DFT results

a collision-limit estimate on ωB97M-V//PBE0-D3(BJ) gives the gas-phase reaction AsHCl2 → AsCl2 + H (remark: not checked against measurements) a log10 of the upper limit to the high-pressure-limit rate constant (s⁻¹) at 200 °C of -13.5, a log10 of the upper limit to the high-pressure-limit rate constant (s⁻¹) at 300 °C of -8.2 and a log10 of the upper limit to the high-pressure-limit rate constant (s⁻¹) at 400 °C of -4.6.
a collision-limit estimate on CCSD(T)//PBE0-D3(BJ) predicts that the gas-phase reaction SiF3(OSiMe3) → SiF3 + OSiMe3 (remark: not checked against measurements) has a log10 of the upper limit to the high-pressure-limit rate constant (s⁻¹) at 200 °C of -49.1, a log10 of the upper limit to the high-pressure-limit rate constant (s⁻¹) at 300 °C of -37.2 and a log10 of the upper limit to the high-pressure-limit rate constant (s⁻¹) at 400 °C of -28.8.
a collision-limit estimate on r²SCAN-D4//PBE0-D3(BJ) gives the gas-phase reaction B(CH2SiMe3)Cl2 → BCl2 + CH2SiMe3 (remark: not checked against measurements) a log10 of the upper limit to the high-pressure-limit rate constant (s⁻¹) at 200 °C of -25.9, a log10 of the upper limit to the high-pressure-limit rate constant (s⁻¹) at 300 °C of -17.8 and a log10 of the upper limit to the high-pressure-limit rate constant (s⁻¹) at 400 °C of -12.1.
a collision-limit estimate on ωB97M(2)//PBE0-D3(BJ) predicts that the gas-phase reaction LaCp2Br → LaCp2 + Br (remark: not checked against measurements) has a log10 of the upper limit to the high-pressure-limit rate constant (s⁻¹) at 200 °C of -35.9, a log10 of the upper limit to the high-pressure-limit rate constant (s⁻¹) at 300 °C of -26.9 and a log10 of the upper limit to the high-pressure-limit rate constant (s⁻¹) at 400 °C of -20.6.
a collision-limit estimate on PBE0-D3(BJ) predicts that the gas-phase reaction V(SMe)4 → V(SMe)3 + SMe (remark: not checked against measurements) has a log10 of the upper limit to the high-pressure-limit rate constant (s⁻¹) at 200 °C of -8.3, a log10 of the upper limit to the high-pressure-limit rate constant (s⁻¹) at 300 °C of -3.5 and a log10 of the upper limit to the high-pressure-limit rate constant (s⁻¹) at 400 °C of -0.1.
a collision-limit estimate on ωB97M(2)//PBE0-D3(BJ) predicts that the gas-phase reaction NbCl5(NCMe) → NbCl5 + MeCN (NCMe: acetonitrile) (remark: not checked against measurements) has a log10 of the upper limit to the high-pressure-limit rate constant (s⁻¹) at 200 °C of 8.7, a log10 of the upper limit to the high-pressure-limit rate constant (s⁻¹) at 300 °C of 10.1 and a log10 of the upper limit to the high-pressure-limit rate constant (s⁻¹) at 400 °C of 11.1.
a collision-limit estimate on ωB97M(2)//PBE0-D3(BJ) predicts that the gas-phase reaction AlH2(nPr) → AlH2 + nPr (remark: not checked against measurements) has a log10 of the upper limit to the high-pressure-limit rate constant (s⁻¹) at 200 °C of -17.8, a log10 of the upper limit to the high-pressure-limit rate constant (s⁻¹) at 300 °C of -11.4 and a log10 of the upper limit to the high-pressure-limit rate constant (s⁻¹) at 400 °C of -7.0.
a collision-limit estimate on r²SCAN-D4//PBE0-D3(BJ) gives the gas-phase reaction InCl2(NC4H8) → InCl2 + NC4H8 (NC4H8: pyrrolidino) (remark: not checked against measurements) a log10 of the upper limit to the high-pressure-limit rate constant (s⁻¹) at 200 °C of -2.2, a log10 of the upper limit to the high-pressure-limit rate constant (s⁻¹) at 300 °C of 1.7 and a log10 of the upper limit to the high-pressure-limit rate constant (s⁻¹) at 400 °C of 4.3.
a collision-limit estimate on PBE0-D3(BJ) predicts that the gas-phase reaction SiMe(NH2)3 → Si(NH2)3 + Me (remark: not checked against measurements) has a log10 of the upper limit to the high-pressure-limit rate constant (s⁻¹) at 200 °C of -23.0, a log10 of the upper limit to the high-pressure-limit rate constant (s⁻¹) at 300 °C of -15.8 and a log10 of the upper limit to the high-pressure-limit rate constant (s⁻¹) at 400 °C of -10.7.
a collision-limit estimate on ωB97M-V//PBE0-D3(BJ) gives the gas-phase reaction In(dmap)3 → In(dmap)2 + dmap (dmap: 1-dimethylamino-2-propoxo) (remark: not checked against measurements) a log10 of the upper limit to the high-pressure-limit rate constant (s⁻¹) at 200 °C of -17.4, a log10 of the upper limit to the high-pressure-limit rate constant (s⁻¹) at 300 °C of -10.6 and a log10 of the upper limit to the high-pressure-limit rate constant (s⁻¹) at 400 °C of -5.8.
a collision-limit estimate on PBE0-D3(BJ) gives the gas-phase reaction Mg(acac)2(NH3) → Mg(acac)2 + NH3 (acac: acetylacetonato) (remark: not checked against measurements) a log10 of the upper limit to the high-pressure-limit rate constant (s⁻¹) at 200 °C of 10.4, a log10 of the upper limit to the high-pressure-limit rate constant (s⁻¹) at 300 °C of 11.4 and a log10 of the upper limit to the high-pressure-limit rate constant (s⁻¹) at 400 °C of 12.1.
a collision-limit estimate on PBE0-D3(BJ) gives the gas-phase reaction SnMe2(OH)2 → SnMe(OH)2 + Me (remark: not checked against measurements) a log10 of the upper limit to the high-pressure-limit rate constant (s⁻¹) at 200 °C of -11.9, a log10 of the upper limit to the high-pressure-limit rate constant (s⁻¹) at 300 °C of -6.6 and a log10 of the upper limit to the high-pressure-limit rate constant (s⁻¹) at 400 °C of -2.9.
a collision-limit estimate on ωB97M-V//PBE0-D3(BJ) gives the gas-phase reaction NbCl4(OSiMe3) → NbCl4 + OSiMe3 (remark: not checked against measurements) a log10 of the upper limit to the high-pressure-limit rate constant (s⁻¹) at 200 °C of -22.6, a log10 of the upper limit to the high-pressure-limit rate constant (s⁻¹) at 300 °C of -15.2 and a log10 of the upper limit to the high-pressure-limit rate constant (s⁻¹) at 400 °C of -10.0.
a collision-limit estimate on ωB97M(2)//PBE0-D3(BJ) predicts that the gas-phase reaction IrCl2 → IrCl + Cl (remark: not checked against measurements; spin-orbit coupling is treated only roughly) has a log10 of the upper limit to the high-pressure-limit rate constant (s⁻¹) at 200 °C of -26.9, a log10 of the upper limit to the high-pressure-limit rate constant (s⁻¹) at 300 °C of -19.3 and a log10 of the upper limit to the high-pressure-limit rate constant (s⁻¹) at 400 °C of -13.9.
a collision-limit estimate on ωB97M(2)//PBE0-D3(BJ) gives the gas-phase reaction Si(NMe2)3(NEt2) → Si(NMe2)2(NEt2) + NMe2 (remark: not checked against measurements) a log10 of the upper limit to the high-pressure-limit rate constant (s⁻¹) at 200 °C of -25.1, a log10 of the upper limit to the high-pressure-limit rate constant (s⁻¹) at 300 °C of -17.1 and a log10 of the upper limit to the high-pressure-limit rate constant (s⁻¹) at 400 °C of -11.5.
a collision-limit estimate on CCSD(T)//PBE0-D3(BJ) gives the gas-phase reaction TiCpF3 → TiCpF2 + F (remark: not checked against measurements) a log10 of the upper limit to the high-pressure-limit rate constant (s⁻¹) at 200 °C of -38.4, a log10 of the upper limit to the high-pressure-limit rate constant (s⁻¹) at 300 °C of -28.5 and a log10 of the upper limit to the high-pressure-limit rate constant (s⁻¹) at 400 °C of -21.5.
a collision-limit estimate on r²SCAN-D4//PBE0-D3(BJ) predicts that the gas-phase reaction [InF3]2 → 2 InF3 (remark: not checked against measurements) has a log10 of the upper limit to the high-pressure-limit rate constant (s⁻¹) at 200 °C of -4.1, a log10 of the upper limit to the high-pressure-limit rate constant (s⁻¹) at 300 °C of -0.2 and a log10 of the upper limit to the high-pressure-limit rate constant (s⁻¹) at 400 °C of 2.6.
a collision-limit estimate on ωB97M(2)//PBE0-D3(BJ) predicts that the gas-phase reaction GeCl3(NSi2H6) → GeCl3 + NSi2H6 (NSi2H6: disilylamido) (remark: not checked against measurements) has a log10 of the upper limit to the high-pressure-limit rate constant (s⁻¹) at 200 °C of -22.8, a log10 of the upper limit to the high-pressure-limit rate constant (s⁻¹) at 300 °C of -15.3 and a log10 of the upper limit to the high-pressure-limit rate constant (s⁻¹) at 400 °C of -10.1.
a collision-limit estimate on ωB97M-V//PBE0-D3(BJ) gives the gas-phase reaction BMe(NMe2)2 → BMe(NMe2) + NMe2 (remark: not checked against measurements) a log10 of the upper limit to the high-pressure-limit rate constant (s⁻¹) at 200 °C of -30.5, a log10 of the upper limit to the high-pressure-limit rate constant (s⁻¹) at 300 °C of -21.7 and a log10 of the upper limit to the high-pressure-limit rate constant (s⁻¹) at 400 °C of -15.5.
a collision-limit estimate on r²SCAN-D4//PBE0-D3(BJ) gives the gas-phase reaction InEt2(hmds) → InEt(hmds) + Et (hmds: bis(trimethylsilyl)amido) (remark: not checked against measurements) a log10 of the upper limit to the high-pressure-limit rate constant (s⁻¹) at 200 °C of -2.7, a log10 of the upper limit to the high-pressure-limit rate constant (s⁻¹) at 300 °C of 1.3 and a log10 of the upper limit to the high-pressure-limit rate constant (s⁻¹) at 400 °C of 4.2.
a collision-limit estimate on CCSD(T)//PBE0-D3(BJ) gives the gas-phase reaction Ir(acac)(cod) → Ir(cod) + acac (acac: acetylacetonato, cod: 1,5-cyclooctadiene) (remark: not checked against measurements) a log10 of the upper limit to the high-pressure-limit rate constant (s⁻¹) at 200 °C of -32.9, a log10 of the upper limit to the high-pressure-limit rate constant (s⁻¹) at 300 °C of -23.4 and a log10 of the upper limit to the high-pressure-limit rate constant (s⁻¹) at 400 °C of -16.6.
a collision-limit estimate on PBE0-D3(BJ) gives the gas-phase reaction GaEt3(OMe2) → GaEt3 + Me2O (remark: not checked against measurements) a log10 of the upper limit to the high-pressure-limit rate constant (s⁻¹) at 200 °C of 12.7.
a collision-limit estimate on ωB97M(2)//PBE0-D3(BJ) gives the gas-phase reaction BiH2(OH) → BiH2 + OH (remark: not checked against measurements) a log10 of the upper limit to the high-pressure-limit rate constant (s⁻¹) at 200 °C of -13.9, a log10 of the upper limit to the high-pressure-limit rate constant (s⁻¹) at 300 °C of -8.5 and a log10 of the upper limit to the high-pressure-limit rate constant (s⁻¹) at 400 °C of -4.7.
a collision-limit estimate on r²SCAN-D4//PBE0-D3(BJ) predicts that the gas-phase reaction [AlH3]2 → 2 AlH3 (remark: not checked against measurements) has a log10 of the upper limit to the high-pressure-limit rate constant (s⁻¹) at 200 °C of -0.6, a log10 of the upper limit to the high-pressure-limit rate constant (s⁻¹) at 300 °C of 2.4 and a log10 of the upper limit to the high-pressure-limit rate constant (s⁻¹) at 400 °C of 4.5.
a collision-limit estimate on ωB97M-V//PBE0-D3(BJ) predicts that the gas-phase reaction GeCl2(SMe2) → GeCl2 + Me2S (remark: not checked against measurements) has a log10 of the upper limit to the high-pressure-limit rate constant (s⁻¹) at 200 °C of 9.6, a log10 of the upper limit to the high-pressure-limit rate constant (s⁻¹) at 300 °C of 11.0 and a log10 of the upper limit to the high-pressure-limit rate constant (s⁻¹) at 400 °C of 12.0.
a collision-limit estimate on ωB97M(2)//PBE0-D3(BJ) gives the gas-phase reaction AlMe2(dmp) → AlMe2 + dmp (dmp: 3-dimethylaminopropyl) (remark: not checked against measurements) a log10 of the upper limit to the high-pressure-limit rate constant (s⁻¹) at 200 °C of -27.1, a log10 of the upper limit to the high-pressure-limit rate constant (s⁻¹) at 300 °C of -18.7 and a log10 of the upper limit to the high-pressure-limit rate constant (s⁻¹) at 400 °C of -12.9.
a collision-limit estimate on r²SCAN-D4//PBE0-D3(BJ) predicts that the gas-phase reaction LaCl3(NHMe2) → LaCl3 + HNMe2 (remark: not checked against measurements) has a log10 of the upper limit to the high-pressure-limit rate constant (s⁻¹) at 200 °C of 4.2, a log10 of the upper limit to the high-pressure-limit rate constant (s⁻¹) at 300 °C of 6.7 and a log10 of the upper limit to the high-pressure-limit rate constant (s⁻¹) at 400 °C of 8.4.
a collision-limit estimate on ωB97M(2)//PBE0-D3(BJ) gives the gas-phase reaction TaBr5 → TaBr4 + Br (remark: not checked against measurements) a log10 of the upper limit to the high-pressure-limit rate constant (s⁻¹) at 200 °C of -13.2, a log10 of the upper limit to the high-pressure-limit rate constant (s⁻¹) at 300 °C of -7.9 and a log10 of the upper limit to the high-pressure-limit rate constant (s⁻¹) at 400 °C of -4.3.
a collision-limit estimate on CCSD(T)//PBE0-D3(BJ) predicts that the gas-phase reaction GeCl3(NEtMe) → GeCl2(NEtMe) + Cl (remark: not checked against measurements) has a log10 of the upper limit to the high-pressure-limit rate constant (s⁻¹) at 200 °C of -23.6, a log10 of the upper limit to the high-pressure-limit rate constant (s⁻¹) at 300 °C of -16.5 and a log10 of the upper limit to the high-pressure-limit rate constant (s⁻¹) at 400 °C of -11.5.
a collision-limit estimate on r²SCAN-D4//PBE0-D3(BJ) gives the gas-phase reaction AlH2Ph → AlH2 + Ph (remark: not checked against measurements) a log10 of the upper limit to the high-pressure-limit rate constant (s⁻¹) at 200 °C of -21.2, a log10 of the upper limit to the high-pressure-limit rate constant (s⁻¹) at 300 °C of -14.3 and a log10 of the upper limit to the high-pressure-limit rate constant (s⁻¹) at 400 °C of -9.5.
a collision-limit estimate on PBE0-D3(BJ) gives the gas-phase reaction Ti(OMe)3(OtBu) → Ti(OMe)3 + OtBu (remark: not checked against measurements) a log10 of the upper limit to the high-pressure-limit rate constant (s⁻¹) at 200 °C of -21.3, a log10 of the upper limit to the high-pressure-limit rate constant (s⁻¹) at 300 °C of -13.9 and a log10 of the upper limit to the high-pressure-limit rate constant (s⁻¹) at 400 °C of -8.6.
a collision-limit estimate on CCSD(T)//PBE0-D3(BJ) predicts that the gas-phase reaction GaH2(OMe) → GaH(OMe) + H (remark: not checked against measurements) has a log10 of the upper limit to the high-pressure-limit rate constant (s⁻¹) at 200 °C of -20.5, a log10 of the upper limit to the high-pressure-limit rate constant (s⁻¹) at 300 °C of -14.0 and a log10 of the upper limit to the high-pressure-limit rate constant (s⁻¹) at 400 °C of -9.5.